Formula & Symmetry & Method & Result \\
\hline
Bi2Ag9Ca & R-3m, no. 166 & r2SCAN & ⟨q_Bader⟩(Ca) 1.47 e; ⟨q_Bader⟩(Ag) -0.17 e; ⟨q_Bader⟩(Bi) 0.05 e \\
CoPt5P & P4/mmm & r2SCAN & ⟨q_Bader⟩(Co) 0.84 e; ⟨q_Bader⟩(Pt) -0.23 e; ⟨q_Bader⟩(P) 0.33 e \\
Zn2Cu2Ir & C2/c, no. 15 & r2SCAN & ⟨q_Bader⟩(Ir) -0.91 e; ⟨q_Bader⟩(Cu) 0.07 e; ⟨q_Bader⟩(Zn) 0.38 e \\
CoSc2As & P21/m, no. 11 & r2SCAN & ⟨q_Bader⟩(Sc) 1.50 e; ⟨q_Bader⟩(Co) -1.39 e; ⟨q_Bader⟩(As) -1.61 e \\
NbTaLaGe2 & I-4m2, no. 119 & r2SCAN & ⟨q_Bader⟩(La) 1.49 e; ⟨q_Bader⟩(Ta) 0.52 e; ⟨q_Bader⟩(Nb) 0.55 e; ⟨q_Bader⟩(Ge) -1.28 e \\
Zn2PdZr2 & C2/m, no. 12 & r2SCAN & ⟨q_Bader⟩(Zr) 1.26 e; ⟨q_Bader⟩(Pd) -1.27 e; ⟨q_Bader⟩(Zn) -0.62 e \\
SbTe5 & P2/m, no. 10 & r2SCAN+rVV10 & ⟨q_Bader⟩(Sb) 0.50 e; ⟨q_Bader⟩(Te) -0.10 e \\
AlBa2SbSe5 & Cmc21, no. 36 & r2SCAN+rVV10 & ⟨q_Bader⟩(Ba) 1.45 e; ⟨q_Bader⟩(Al) 2.18 e; ⟨q_Bader⟩(Sb) 1.06 e; ⟨q_Bader⟩(Se) -1.23 e \\
K2TiTeS2 & Cmcm & r2SCAN+rVV10 & ⟨q_Bader⟩(K) 0.82 e; ⟨q_Bader⟩(Ti) 1.74 e; ⟨q_Bader⟩(Te) -1.07 e; ⟨q_Bader⟩(S) -1.16 e \\
K4Sn9 & P21/c & r2SCAN & ⟨q_Bader⟩(K) 0.79 e; ⟨q_Bader⟩(Sn) -0.35 e \\
NiLiK2Br6 & R-3m, no. 166 & r2SCAN+U+rVV10 & ⟨q_Bader⟩(K) 0.88 e; ⟨q_Bader⟩(Li) 0.90 e; ⟨q_Bader⟩(Ni) 0.99 e; ⟨q_Bader⟩(Br) -0.61 e \\
KTlO & C2/m & r2SCAN & ⟨q_Bader⟩(K) 0.80 e; ⟨q_Bader⟩(Tl) 0.45 e; ⟨q_Bader⟩(O) -1.25 e \\
MnCuBaSe3 & Cmcm, no. 63 & r2SCAN & ⟨q_Bader⟩(Ba) 1.44 e; ⟨q_Bader⟩(Cu) 0.40 e; ⟨q_Bader⟩(Mn) 1.21 e; ⟨q_Bader⟩(Se) -1.02 e \\
Yb2Co2SiC & Immm & r2SCAN & ⟨q_Bader⟩(Yb) 1.46 e; ⟨q_Bader⟩(Co) -0.56 e; ⟨q_Bader⟩(Si) -0.36 e; ⟨q_Bader⟩(C) -1.44 e \\
Rh4MnCr3 & I4/mmm, no. 139 & r2SCAN & ⟨q_Bader⟩(Cr) 0.83 e; ⟨q_Bader⟩(Mn) 0.68 e; ⟨q_Bader⟩(Rh) -0.79 e \\
SnPd6Sr2P & R-3m, no. 166 & r2SCAN & ⟨q_Bader⟩(Sr) 1.46 e; ⟨q_Bader⟩(Pd) -0.52 e; ⟨q_Bader⟩(Sn) 0.29 e; ⟨q_Bader⟩(P) -0.06 e \\
BePt4Co & P4/mmm, no. 123 & r2SCAN & ⟨q_Bader⟩(Co) 0.66 e; ⟨q_Bader⟩(Pt) -0.58 e; ⟨q_Bader⟩(Be) 1.65 e \\
Ga3RhSc4 & P4/mmm, no. 123 & r2SCAN & ⟨q_Bader⟩(Sc) 1.44 e; ⟨q_Bader⟩(Rh) -1.77 e; ⟨q_Bader⟩(Ga) -1.34 e \\
HfZnAl & Imma & r2SCAN & ⟨q_Bader⟩(Hf) 1.01 e; ⟨q_Bader⟩(Zn) -1.12 e; ⟨q_Bader⟩(Al) 0.11 e \\
Al2Au4Cu & R-3m, no. 166 & r2SCAN & ⟨q_Bader⟩(Cu) 0.29 e; ⟨q_Bader⟩(Au) -1.08 e; ⟨q_Bader⟩(Al) 2.01 e \\
Sr3Pd16O32 & P-1 & r2SCAN & ⟨q_Bader⟩(Sr) 1.70 e; ⟨q_Bader⟩(Pd) 1.43 e; ⟨q_Bader⟩(O) -0.87 e \\
C14H13NO4S & P-1 & r2SCAN+rVV10 & ⟨q_Bader⟩(C) 0.12 e; ⟨q_Bader⟩(H) 0.15 e; ⟨q_Bader⟩(O) -1.32 e; ⟨q_Bader⟩(N) -1.37 e; ⟨q_Bader⟩(S) 3.13 e \\
SnCuMg2 & P21/m, no. 11 & r2SCAN & ⟨q_Bader⟩(Mg) 1.51 e; ⟨q_Bader⟩(Cu) -1.53 e; ⟨q_Bader⟩(Sn) -1.50 e \\
HfNpAcO6 & P-31c, no. 163 & r2SCAN+U & ⟨q_Bader⟩(Ac) 2.40 e; ⟨q_Bader⟩(Np) 2.68 e; ⟨q_Bader⟩(Hf) 2.67 e; ⟨q_Bader⟩(O) -1.29 e \\
NbHTeS & R3m, no. 160 & r2SCAN+rVV10 & ⟨q_Bader⟩(Nb) 1.66 e; ⟨q_Bader⟩(H) -0.45 e; ⟨q_Bader⟩(Te) -0.34 e; ⟨q_Bader⟩(S) -0.86 e \\
Zn5Ir6Si & Immm, no. 71 & r2SCAN & ⟨q_Bader⟩(Ir) -0.76 e; ⟨q_Bader⟩(Zn) 0.63 e; ⟨q_Bader⟩(Si) 1.39 e \\
V4CrS8 & P63/mmc, no. 194 & r2SCAN & ⟨q_Bader⟩(Cr) 1.37 e; ⟨q_Bader⟩(V) 1.44 e; ⟨q_Bader⟩(S) -0.89 e \\
PtRhFe2 & P4/mmm, no. 123 & r2SCAN & ⟨q_Bader⟩(Fe) 0.74 e; ⟨q_Bader⟩(Rh) -0.66 e; ⟨q_Bader⟩(Pt) -0.81 e \\
Ti6C5F & C2/m & r2SCAN & ⟨q_Bader⟩(Ti) 1.76 e; ⟨q_Bader⟩(C) -1.93 e; ⟨q_Bader⟩(F) -0.89 e \\
TlRb3Te4 & Immm, no. 71 & r2SCAN+rVV10 & ⟨q_Bader⟩(Rb) 0.79 e; ⟨q_Bader⟩(Tl) 0.35 e; ⟨q_Bader⟩(Te) -0.68 e \\
Pt2NiCuO6 & Cmmm, no. 65 & r2SCAN+U & ⟨q_Bader⟩(Cu) 1.25 e; ⟨q_Bader⟩(Ni) 1.09 e; ⟨q_Bader⟩(Pt) 1.64 e; ⟨q_Bader⟩(O) -0.94 e \\
In3KS5 & C2/m, no. 12 & r2SCAN & ⟨q_Bader⟩(K) 0.85 e; ⟨q_Bader⟩(In) 1.43 e; ⟨q_Bader⟩(S) -1.03 e \\